Formula & Symmetry & Case & Theory & Remark & Result \\
\hline
CoRu3Ni2Ga6 & I4mm, No. 107 & - & PBEsol & - & density of states within about 0.4 eV of the Fermi level 0.484 states/eV per atom; energy of mixing from Co2NiGa3 and Ru2NiGa3 in the P4/mmm structure -0.564 meV/atom \\
Zr4Pd3PtIn8 & I4/mmm, No. 139 & - & PET-OMat-S (machine-learned potential) & - & shear modulus (Hill average) 36.83 GPa; Young's modulus (Hill average) 98.72 GPa; highest zone-centre vibration of the computed cell 185.0 cm⁻¹; energy of mixing from ZrPdIn2 and ZrPtIn2 in the P4/mmm structure -3.524 meV/atom; Poisson's ratio (Hill average) 0.340; longitudinal speed of sound in a polycrystal 4.044 km/s \\
TiTaAl(10-10) & P6_3/mmc, No. 194 & 15.8 Å thick film & HSE06 & - & density of states within about 0.2 eV of the Fermi level 0.462 states/eV per atom \\
LTO La2CuO4 & - & - & r2SCAN+SOC & - & density of states within about 0.4 eV of the Fermi level 0.139 states/eV per atom \\
LiGaO2(110) & I-42d, No. 122 & 9.5 Å thick film & MACE-MPA-0 (machine-learned potential) & - & surface energy 1.20 J/m2 \\
pyrite-type PdN2 & - & neutral point defect Li_{i}, 48 atoms per supercell & rev-vdW-DF2 & - & theoretical gap between filled and empty levels 0.000 eV \\
Co3In2O8 & C2/m, No. 12 & neutral point defect V_{In}, supercell size: 26 atoms, reference: pure elements & PBEsol & - & formation energy 4.84 eV \\
Ir4Ni5 & I4/mmm & (110) surface, 5.5 Å film & HSE06 & doubtful: it includes the strain energy of another functional's geometry & surface energy 2.72 J/m2 \\